First-principles data

Formula & Space group & System & Functional & Remark & Result \\
\hline
GB diffusion of Cr in the Σ5 (310)[001] symmetric tilt GB of fcc Au & - & - & DFT-r2SCAN & this method missed its lab check & migration energy of the Cr–vacancy pair on Au sites along [1$\bar{3}$0] 0.72 eV \\
a free-standing (011) film of 8 cation layers cut from monoclinic (P21/c) HfO2 & - & with 1 × (O added as a peroxide) on each face per 37 Å² cell & one-shot HSE06 on r²SCAN+rVV10 orbitals and geometries & this method missed its lab check; the k-mesh can miss a band edge & ionisation energy from the bulk band edge (mean of both faces) 8.42 eV \\
CH$_3$CH(CH$_3$)O(ads) → CH$_3$C(CH$_3$)O(ads) + H(ads) on the Mo(110) surface & - & - & r²SCAN+rVV10//rev-vdW-DF2 & the same calculation in rev-vdW-DF2 missed its lab check & transition-state energy relative to the adsorbed reactant 0.83 eV \\
clean TiN(100) & - & N atom (bonded to N and 5 Ti of the surface) of adsorbed atomic N, 0.86 nm⁻² coverage & RPBE ΔSCF on r²SCAN+rVV10 geometries & not checked against measurements; a bond of the surface opens & N 1s CLS relative to N coordinated to 3 H in an isolated NH$_3$ molecule, with the pre-adsorption surface work function added -4.56 eV \\
pristine Mo(110) compared with an amorphous Si$_3$N$_4$ surface carrying 4.3 NH$_2$ and 4.3 NH groups per nm² & - & initial uptake of MoO2Cl2 after the inhibitor trichloro(propyl)silane (100 Pa; a full layer wherever it stays), under 10 Pa of precursor & transition-state theory on optB88-vdW//r²SCAN+rVV10 (no better than guessing on published processes) & r2SCAN+rVV10 missed its lab check on sticking probabilities; first steps on ideal surfaces, not a film's selectivity; one patch of a glass that a learned potential made; the limits are for a further step that takes 1 s or no time; the slab has a lower form; this approach missed its lab check on selectivity; uptake on Mo(110) may be too high; uptake on Si3N4 is rough & lower bound on log10(r$_{uptake}$ on Mo(110) / r$_{uptake}$ on Si$_3$N$_4$) at 250 °C 3.2; lower bound on log10(r$_{uptake}$ on Mo(110) / r$_{uptake}$ on Si$_3$N$_4$) at 400 °C -0.7; upper bound on log10 of the uptake-rate ratio, Mo(110) to Si$_3$N$_4$, at 250 °C 9.1; upper bound on log10 of the uptake-rate ratio, Mo(110) to Si$_3$N$_4$, at 400 °C 8.0 \\
0.25 ML O(fcc)/Ir(111)-(2×2) & - & surface Ir atom (bonded to H and 9 Ir; 1.2 Å below the adsorbate-free surface's top heavy atom) beside intact adsorbed SiMe3(NHSiMe3), 0.98 nm⁻² coverage & RPBE ΔSCF on r²SCAN+rVV10 geometries & its lab check passed, but had no case like this & Ir 4f7/2 BE (vs. E$_F$, one-point calibration to experiment) 60.29 eV; Ir 4f7/2 core-level shift with respect to the substrate line -0.52 eV \\
polar Pca2₁ phase of ZrO$_2$ with 12.5 cat.% Sn & - & zero stress, one Zr$_{28}$Sn$_4$O$_{64}$ special quasirandom structure (SQS) & DFT-r2SCAN & - & ⟨ε^S⟩, static relative permittivity 25.9; ε$_a$ at fixed strain (static, long axis) 20.0; ε$_{22}$^S (static) 27.2; static relative permittivity ε$_r$ along the polar c-axis at constant strain 30.5 \\
Al$_2$SiO$_5$ (amorphous) & - & reaction Si-O + NH3 → Si-NH2 + H-O of one molecule with one Si-O bond, single representative site, bond length 1.57 Å, bond angle 162° at the leaving O, nearest neighbors 4 O for the attacked Si and 1 Si and 1 Al for the leaving O & PBE0-D3(BJ) on r²SCAN+rVV10 geometries & not checked against measurements; a learned potential made the glass; other bonds change too; the search is unsure in glasses with a metal & energy of the pre-reaction complex relative to the gas-phase molecule and the bare glass -1.79 eV \\
B-Nb$_2$O$_5$ & - & Zr replacing Nb (Zr$_{\mathrm{Nb}}$) & DD-RSH-CAM & this method missed its lab check on levels & emission linewidth at 300 K for electron capture by the 0 charge state 0.80 eV \\
neutral Pd atom interacting with a neutral Xe atom in vacuum & - & zero of energy at infinitely separated atoms, lowest electronic state obtained & scalar-relativistic PBE0 & not checked against measurements & pair potential V(r) at r = 2.4 Å -0.330 eV \\
clean (111) surface of copper & - & reaction Hf(NMe2)4 → C8H23HfN4* + H* (by C-H scission; Hf(NMe2)4 = tetrakis(dimethylamido)hafnium) at a full inhibitor layer of 1,3-dimethylimidazol-2-ylidene (bound by IMe → C5H7N2* + ½ H2; 3.4 per nm²), 1.48 nm² supercell, gas pressure 10 Pa & transition-state theory on optB88-vdW//r²SCAN+rVV10 & not checked against measurements; a product has no bond to the surface, and might desorb; its electronic state is in doubt; the inhibitors move aside, over an unknown barrier; with estimated vibrations & decadic logarithm of the reverse reaction rate constant, k in s⁻¹, at 250 °C 6.0 \\
reaction RhF$_5$(g) + e⁻ → RhF$_4$(g) + F⁻(g) & - & - & PBE0-D3(BJ)//ωB97X-D3(BJ) & not checked against measurements & thermodynamic threshold (T = 0 K) -1.78 eV \\
zinc-blende AlAs & F-43m & Te on As's site & DFT-HSE06 & this method missed its lab check & highest stable charge state 1 e; lowest value of q among the stable charge states 0.00 e \\
the aqueous cleavage of the Si-N bond of Si(OH)3-NH2 (a cluster model of silicon nitride) by OH⁻ & - & no further explicit waters, etchant at 1 mol/L, associative path & DLPNO-CCSD(T)/CBS//B3LYP-D4 plus ωB97M-V/SMD solvation & this method missed its lab check; in ωB97M-V/SMD it lies below a neighboring minimum, so is no barrier from that side; with so few waters the separated reactants lie too high, so the etchant seems too reactive & G$_{rel}$(TS2) at 25 °C (Si–N bond rupture, isolated reactants = 0) -19.8 kJ/mol \\
gas-phase dissociative electron attachment e⁻ + ZnMe2(py) → ZnMe(py)⁻ (as loosely held pieces) + CH3 & - & py: pyridine & r²SCAN-D4//ωB97X-D3(BJ) & not checked against measurements & thermodynamic threshold (T = 0 K) 2.31 eV \\
gaseous diethoxy(methyl)silane (SiHMe(OEt)2) & - & Si atom (bonded to H, 2 O and C), single molecule in vacuum & HSE06 ΔSCF on r²SCAN+rVV10 geometries & - & Si 2p3/2 ionization potential (IP, relative to vacuum, aligned to one experimental line) 107.00 eV; Si 2p3/2 core-level shift with respect to Si bound to 4 H atoms in gaseous SiH$_4$ -0.10 eV \\
RhO(Me-amd) adsorbed on Rh(111) & - & Me-amd: N,N'-dimethylacetamidinate & rev-vdW-DF2 & this method missed its lab check & energy of formation from Rh(s), CH$_4$(g), NH$_3$(g), H$_2$O(g) and H$_2$(g) 4.50 eV \\
rutile TiO$_2$ with 1 Ti replaced by Ge in a supercell of 8 formula units & - & single-domain (110)-oriented film, pseudomorphic on IrO$_2$, Cm symmetry, axes of the ideal rutile cell with a ≤ b, at 0 K and constant strain & DFT (LDA) & the same calculation in r2SCAN+rVV10 missed its lab check; for one orientation of the dopants; the cell is polar, so this may be a frozen ferroelectric's response; undoped rutile TiO2 comes out much too soft & orientationally averaged static dielectric constant 129; out-of-plane static κ 108; total (electronic + ionic) dielectric constant along a 119; static dielectric constant along b 119; static permittivity ε$_c$ 149 \\
reaction HCl* + O* → OH* + Cl* on Si-terminated hexagonal MoSi2(10-11) & - & - & harmonic transition-state theory on RPBE//rev-vdW-DF2 & - & log10 of the forward rate coefficient in s⁻¹ per surface site at 200 °C, for unit coverages of the reactants 6.6; log10 of the forward rate coefficient in s⁻¹ per surface site at 300 °C, for unit coverages of the reactants 7.4; log10 of the forward rate coefficient in s⁻¹ per surface site at 400 °C, for unit coverages of the reactants 7.9; log10 of the reverse rate constant in s⁻¹ at 300 °C, per site at unit coverages 2.5 \\
second activated complex formed as HF acts with H$_3$O⁺ to break the Y–O bond of Y(OH)F(H$_2$O)-OY(OH)$_2$(H$_2$O) (a cluster mimicking Y$_2$O$_3$) in aqueous solution & - & 3 further explicit waters, etchant at 1 mol/L, its parts already together, a path on which the metal first binds the new group; at this point: Y-O breaks & ωB97M-V/SMD//B3LYP-D4 & - & Wiberg bond order between the central Y and the leaving O 0.08; intrinsic atomic orbital (IAO) charge on the Y center 1.56 e; leaving O atom charge (IAO) -0.84 e \\
CH$_3$C(C)CHC(CH)CH$_3$(ads) → CH$_3$C(CH)CHC(C)CH$_2$(ads) + H(ads) on the Ru(10$\bar{1}$5) surface & - & - & optB88-vdW//rev-vdW-DF2 & not checked against measurements & reaction energy E$_{rxn}$, non-interacting separate adsorbates -0.48 eV \\
CH$_3$/θ-CuAl$_2$(001) (Al-terminated) & - & - & rev-vdW-DF2 & - & shortest adsorbate-to-substrate C–Al bond distance 2.00 Å; adsorbate C–H bond length 1.10 Å \\
hydroxylated α-Al2O3(0001), with 15.3 bridging OH per nm² & - & band of the C-H stretch of CH3 bonded to O (one mode per cell) at the reacting site after the step O-H* + Hf(OMe)4 → O-Hf(OMe)3* + MeOH, 1.4 nm² cell & rev-vdW-DF2 & such values missed their lab check in r2SCAN+rVV10; the product may have lower forms & harmonic normal-mode frequency 2894 cm-1 \\
vapor-phase ligand metathesis of Zn(CH$_3$)$_2$ with BH$_3$ giving ZnH(CH$_3$) and BH$_2$CH$_3$ & - & - & CCSD(T)//ωB97X-D3(BJ) & not checked against measurements & heat of reaction ΔH at 298 K -17.9 kJ/mol \\
decomposition of adsorbed Mo(NH)Br to adsorbed MoBr and NH over the Mo/N-terminated (001) surface of β-Mo$_2$N & - & - & rev-vdW-DF2 & this method puts whole depositions too far uphill & reaction energy E$_{rxn}$, non-interacting separate adsorbates 0.52 eV \\
OH⁻-induced rupture of the Si–C bond of Si(OH)$_3$-CH$_2$SiH$_3$ (a molecular model of SiC or SiCO) in aqueous media & - & plus 2 explicit H2O, etchant conc. 1 M, proceeding associatively & ωB97M-V/SMD//B3LYP-D4 & this method missed its lab check & gas-phase electronic contribution to ΔG‡ at 25 °C 65.9 kJ/mol; continuum solvation component of the Gibbs free energy barrier at 25 °C 32.9 kJ/mol; zero-point vibrational energy (ZPVE) contribution to the Gibbs energy of activation at 25 °C -4.1 kJ/mol; thermal enthalpy correction to ΔG‡ (excluding ZPE) at 25 °C -1.3 kJ/mol; activation entropy term −TΔS‡ at 25 °C 2.3 kJ/mol \\
gas-phase reaction e + P(CF$_3$) → CF$_3$⁺ + P + 2e & - & - & CCSD(T)//ωB97X-D3(BJ) & not checked against measurements & thermodynamic threshold (T = 0 K) 11.58 eV \\
SiCl2CH3(ads) → SiClCH3(ads) + Cl(ads) on Si-terminated TaSi2(10-12) & - & - & harmonic transition-state theory on RPBE//rev-vdW-DF2 & - & 200 °C forward rate constant, log10(k/s⁻¹) 8.9; 300 °C forward rate constant, log10(k/s⁻¹) 9.5; 400 °C forward rate constant, log10(k/s⁻¹) 9.9; log10 of the reverse rate constant in s⁻¹ at 300 °C, per site at unit coverages 7.6 \\
In-Ga-Zn oxide (amorphous, 3:1:2 metal atomic ratio) & - & In atom (bonded to 6 O at 2.07 to 2.36 Å), non-defective cell, melt-quench realization 4 & HSE06 on r²SCAN geometries & such values missed their lab check, which had only other elements; a learned potential made the glass & indium-115 quadrupolar coupling C_Q -225 MHz \\
N at the coincidence interface of Mo(110) with N-terminated wurtzite AlN(000-1) & - & A = 0.84 nm² per solute, coincidence lattice of 6:5 surface meshes, azimuthal rotation 19.5°, AlN strained by 1.4% and -0.6% & DFT-r2SCAN & not checked against measurements; an idealized interface, with no sites tried inside the AlN & E$_{seg}$ at the most stable segregation site, relative to an interstitial site in bulk Mo (negative if bound) -1.62 eV \\
gaseous C6H5Cl⁺ & - & doublet, cation of: chlorobenzene & ωB97X-D3(BJ) & - & lowest Hirshfeld spin population among the CH groups 0.02; maximum Hirshfeld α − β electron population of any one CH group 0.32 \\
the reaction AlH(CH3)Cl* → AlHCl* + CH3* on Al/Ni-terminated NiAl(110) & - & - & r²SCAN+rVV10//rev-vdW-DF2 & the same calculation in rev-vdW-DF2 missed its lab check & transition-state energy relative to the adsorbed reactant 0.72 eV; saddle-point energy with respect to the gaseous reactant -1.55 eV \\